DFT results

Compound, Case, Method, Remark, Stable charge state q at EF = EV (Al0.25Ga0.75N) [e], Stable charge state for the Fermi level at the Al0.25Ga0.75N conduction band minimum [e]
an N vacancy with added F near the interface of Al2O3 on Al0.25Ga0.75N(0001), "4.0 Å into the Al0.25Ga0.75N from interface 1, the Ga face, (0001), of Al0.25Ga0.75N against Al2O3", HISS, one site in one model; shallow levels aren't counted, 2, 0.00
N vacancy decorated with 2 H atoms in the interfacial region of Si3N4 on the polar faces of Al0.25Ga0.75N, "site in Al0.25Ga0.75N, distance to interface 1 = 1.4 Å, Al0.25Ga0.75N(0001) metal face next to Si3N4", HISS, one site in one model; shallow levels aren't counted; the passivant doesn't stay bonded at the defect; its depth differs with its charge, 3, -1
N3≡Ga• + NH2 near the polar-face SiO2/Al0.25Ga0.75N interface, "site in Al0.25Ga0.75N, distance to interface 1 = 0.6 Å, Al0.25Ga0.75N(0001) metal face next to SiO2", HISS, one site in one model; shallow levels aren't counted; a lower structure may be missing; the passivant also bonds to other atoms; its depth differs with its charge, 2, 0.00